First-principles data

| crystal | space group | method | remark | highest-frequency Γ mode without LO–TO splitting [1/cm] |
|---|---|---|---|---|
| Ti₃TaC | Pm3̄m | MACE-MPA-0 (machine-learned potential) | without LO-TO splitting | 459 |